Task: estimate the DFT-PBEsol result for tetragonal sodium silver sulfide NaAgS (No. 129).
Answer: isotropic shear modulus μ (Hill approximation) 21.87 GPa, Young's modulus (Voigt–Reuss–Hill average) 57.06 GPa, c11 83.47 GPa, c12 25.44 GPa and c13 35.08 GPa

Q: What does PET-OMat-S+D3(BJ) (machine-learned potential) give for trigonal Zn2SCl2 (No. 164)?
A: The isotropic shear modulus μ (Hill approximation) is 20.56 GPa, the Young's modulus (Voigt–Reuss–Hill average) is 52.41 GPa, the c11 is 102.1 GPa, the c12 is 36.56 GPa, the c13 is 14.86 GPa and the c33 is 46.51 GPa.

Task: estimate the DFT-PBEsol result for monoclinic Ge6S3Se2Te (No. 12).
Answer: isotropic shear modulus μ (Hill approximation) 38.71 GPa, Young's modulus (Voigt–Reuss–Hill average) 91.26 GPa, VRH Poisson's ratio 0.179, longitudinal wave velocity of the polycrystalline aggregate 4.304 km/s, polycrystalline transverse sound velocity 2.692 km/s and θD^el 319.1 K

Q: What does PET-OMat-S (machine-learned potential) give for rhombohedral magnesium titanium selenide MgTiSe3 (No. 148)?
A: The isotropic shear modulus μ (Hill approximation) is 24.16 GPa, the Young's modulus (Voigt–Reuss–Hill average) is 63.36 GPa, the c11 is 94.29 GPa, the c12 is 41.66 GPa, the c13 is 36.82 GPa and the c33 is 85.21 GPa.

Q: What does MACE-MPA-0 (machine-learned potential) give for trigonal GaAlBP3 (No. 156)?
A: The isotropic shear modulus μ (Hill approximation) is 42.72 GPa, the Young's modulus (Voigt–Reuss–Hill average) is 110.6 GPa, the c11 is 141.0 GPa, the c12 is 59.78 GPa, the c13 is 52.72 GPa and the c33 is 199.8 GPa.

Q: What does PET-MAD-S 1.6 (machine-learned potential) give for rhombohedral In2Ga3NAs4 (No. 160)?
A: The isotropic shear modulus μ (Hill approximation) is 37.26 GPa, the Young's modulus (Voigt–Reuss–Hill average) is 94.64 GPa, the c11 is 122.9 GPa, the c12 is 41.77 GPa, the c13 is 35.37 GPa and the c33 is 147.5 GPa.

Task: estimate the DFT-PBEsol result for monoclinic Bi4AsPSe3S (No. 8).
Answer: isotropic shear modulus μ (Hill approximation) 21.87 GPa, Young's modulus (Voigt–Reuss–Hill average) 55.35 GPa, maximum phonon frequency at Γ (simulation cell) 339.5 1/cm, mixing enthalpy with respect to Cm Bi4As2Se3S and Cm Bi4P2Se3S 3.816 meV atom⁻¹, VRH Poisson's ratio 0.266 and longitudinal wave velocity of the polycrystalline aggregate 2.971 km/s

Task: estimate the MACE-MPA-0 (machine-learned potential) result for tetragonal hafnium aluminum selenide HfAlSe (No. 129).
Answer: isotropic shear modulus μ (Hill approximation) 46.81 GPa, Young's modulus (Voigt–Reuss–Hill average) 120.0 GPa, c11 123.9 GPa, c12 94.49 GPa, c13 56.72 GPa and c33 159.5 GPa

Q: What does PET-MAD-S 1.6 (machine-learned potential) give for rhombohedral SnCd4Se2Te3 (No. 160)?
A: The isotropic shear modulus μ (Hill approximation) is 24.06 GPa, the Young's modulus (Voigt–Reuss–Hill average) is 62.58 GPa, the VRH Poisson's ratio is 0.300, the longitudinal wave velocity of the polycrystalline aggregate is 3.497 km/s, the polycrystalline transverse sound velocity is 1.869 km/s and the θD^el is 207.8 K.

Q: What does DFT-PBEsol give for rhombohedral ordered Rb2S0.5Te0.5 (No. 166)?
A: The isotropic shear modulus μ (Hill approximation) is 6.17 GPa, the Young's modulus (Voigt–Reuss–Hill average) is 16.24 GPa, the c11 is 21.73 GPa, the c12 is 10.99 GPa and the c13 is 11.11 GPa.

Q: What does MACE-MPA-0 (machine-learned potential) give for Nb6IrNi (Pm-3)?
A: The isotropic shear modulus μ (Hill approximation) is 83.28 GPa, the Young's modulus (Voigt–Reuss–Hill average) is 219.8 GPa, the c11 is 352.4 GPa, the c12 is 129.2 GPa, the c44 is 68.35 GPa and the VRH Poisson's ratio is 0.320.

Q: What does PET-OMat-S (machine-learned potential) give for In7NAs6 (R3)?
A: The isotropic shear modulus μ (Hill approximation) is 26.07 GPa, the Young's modulus (Voigt–Reuss–Hill average) is 67.22 GPa, the c11 is 93.47 GPa, the c12 is 34.81 GPa, the c13 is 30.22 GPa and the c33 is 100.5 GPa.

Task: estimate the DFT-PBEsol result for monoclinic ordered Ge0.5Sn0.5S (No. 12).
Answer: isotropic shear modulus μ (Hill approximation) 35.69 GPa, Young's modulus (Voigt–Reuss–Hill average) 89.06 GPa, VRH Poisson's ratio 0.248, longitudinal wave velocity of the polycrystalline aggregate 4.639 km/s, polycrystalline transverse sound velocity 2.686 km/s and θD^el 319.5 K

Q: What does rigid-ion Morse (force field) give for orthorhombic ordered Al2Ge0.5Si0.5O5 (No. 38) (remark: doubtful: it relaxed to a cell whose proportions differ from the given one's by over 8%)?
A: The isotropic shear modulus μ (Hill approximation) is 87.63 GPa, the Young's modulus (Voigt–Reuss–Hill average) is 229.1 GPa, the VRH Poisson's ratio is 0.307, the longitudinal wave velocity of the polycrystalline aggregate is 8.888 km/s, the polycrystalline transverse sound velocity is 4.689 km/s and the θD^el is 734.4 K.

Q: What does SevenNet-l3i5 (machine-learned potential) give for rhombohedral SrCd2As2O8 (No. 148)?
A: The isotropic shear modulus μ (Hill approximation) is 12.96 GPa, the Young's modulus (Voigt–Reuss–Hill average) is 36.50 GPa, the c11 is 124.3 GPa, the c12 is 84.09 GPa, the c13 is 53.17 GPa and the c33 is 56.60 GPa.

Q: What does PET-OMAD-S (machine-learned potential) give for orthorhombic SiC (No. 58)?
A: The isotropic shear modulus μ (Hill approximation) is 152.3 GPa, the Young's modulus (Voigt–Reuss–Hill average) is 362.8 GPa, the VRH Poisson's ratio is 0.191, the calculated Vickers hardness (empirical relation) is 23.00 GPa, the longitudinal wave velocity of the polycrystalline aggregate is 11.36 km/s and the polycrystalline transverse sound velocity is 7.024 km/s.
In experiments on SiC (phase not stated), the shear modulus is 190 GPa (typical value), the Poisson's ratio is 0.19 (bulk value), the longitudinal speed of sound is 12000 m/s (ceramic, sintered) and the transverse speed of sound is 7220 m/s (ceramic, sintered, high density plate, ultrasound). In experiments on SiC (α, P63mc), the Young's modulus is 483 GPa (single crystal, whisker, vendor data) and the Vickers hardness is 2500 kgf/mm² (pressureless-sintered dense commercial ceramic).

Q: What does GFN1-xTB (tight binding) give for orthorhombic Ga5NP3As (No. 44)?
A: The isotropic shear modulus μ (Hill approximation) is 36.63 GPa, the Young's modulus (Voigt–Reuss–Hill average) is 93.38 GPa, the VRH Poisson's ratio is 0.275, the calculated Vickers hardness (empirical relation) is 5.531 GPa, the longitudinal wave velocity of the polycrystalline aggregate is 5.263 km/s and the polycrystalline transverse sound velocity is 2.933 km/s.

Task: estimate the PET-MAD-S 1.6 (machine-learned potential) result for monoclinic ordered FrCs1.5Rb0.5H3 (No. 8).
Answer: isotropic shear modulus μ (Hill approximation) 8.42 GPa, Young's modulus (Voigt–Reuss–Hill average) 20.08 GPa, VRH Poisson's ratio 0.192, longitudinal wave velocity of the polycrystalline aggregate 2.332 km/s, polycrystalline transverse sound velocity 1.440 km/s and θD^el 149.1 K

Task: estimate the MACE-MPA-0 (machine-learned potential) result for orthorhombic ordered Mg0.5Cd0.5Cu2O3 (No. 25).
Answer: isotropic shear modulus μ (Hill approximation) 33.50 GPa, Young's modulus (Voigt–Reuss–Hill average) 87.63 GPa, maximum phonon frequency at Γ (simulation cell) 511.1 1/cm, mixing enthalpy with respect to Pmmn MgCu2O3 and Pmmn CdCu2O3 7.585 meV atom⁻¹, VRH Poisson's ratio 0.308 and longitudinal wave velocity of the polycrystalline aggregate 4.508 km/s

Q: What does DFT-PBEsol give for orthorhombic rubidium magnesium copper selenide RbMgCuSe2 (No. 67)?
A: The isotropic shear modulus μ (Hill approximation) is 9.90 GPa, the Young's modulus (Voigt–Reuss–Hill average) is 25.88 GPa, the VRH Poisson's ratio is 0.307, the longitudinal wave velocity of the polycrystalline aggregate is 2.912 km/s and the polycrystalline transverse sound velocity is 1.536 km/s.

Q: What does rVV10 give for trigonal Hf2WSe4Te2 (No. 156)?
A: The isotropic shear modulus μ (Hill approximation) is 22.55 GPa, the Young's modulus (Voigt–Reuss–Hill average) is 55.60 GPa, the c11 is 92.87 GPa, the c12 is 18.04 GPa, the c13 is 15.25 GPa and the c33 is 46.25 GPa.

Task: estimate the PET-MAD-S 1.6 (machine-learned potential) result for cubic IrPTe (No. 198).
Answer: isotropic shear modulus μ (Hill approximation) 100.3 GPa, Young's modulus (Voigt–Reuss–Hill average) 244.6 GPa, c11 308.9 GPa, c12 63.15 GPa, c44 87.57 GPa and VRH Poisson's ratio 0.219

Task: estimate the MACE-MPA-0 (machine-learned potential) result for orthorhombic Fe-Mn-Pt-Ni compound FeMn3PtNi4 (No. 44) (remark: not the ground state).
Answer: isotropic shear modulus μ (Hill approximation) 76.59 GPa, Young's modulus (Voigt–Reuss–Hill average) 193.4 GPa, maximum phonon frequency at Γ (simulation cell) 236.6 1/cm, mixing enthalpy with respect to I4/mmm FePt4Ni4 and I4/mmm FeMn4Ni4 -44.03 meV atom⁻¹, VRH Poisson's ratio 0.263 and longitudinal wave velocity of the polycrystalline aggregate 4.953 km/s

Q: What does MACE-MPA-0 (machine-learned potential) give for In2Al2PSb2As (Pmm2)?
A: The isotropic shear modulus μ (Hill approximation) is 24.09 GPa, the Young's modulus (Voigt–Reuss–Hill average) is 63.10 GPa, the maximum phonon frequency at Γ (simulation cell) is 369.3 1/cm, the mixing enthalpy with respect to Pmm2 In2Al2PAs3 and Pmm2 In2Al2PSb3 is 18.14 meV atom⁻¹, the VRH Poisson's ratio is 0.310 and the calculated Vickers hardness (empirical relation) is 3.638 GPa.